When triclinic Rh4BiP3S4 [P1] (P1 configuration, 42% heteroatomic pairs) is calculated with HSE06, the density is 7.289 g/cm^3, the avg. NN distance rNN is 2.272 Å, the lattice parameter a is 8.076 Å, the b is 8.147 Å and the cell parameter along the c axis is 8.153 Å.